Computed values

At the r2SCAN level, trigonal Hf2TiSnC4 (P3m1) shows a calculated band-gap energy of 1.31 eV.
According to vdW-DF-cx, In2CdF4 (I4/mmm) (remark: without LO-TO splitting) has a highest-frequency Γ mode without LO–TO splitting of 363 cm^-1.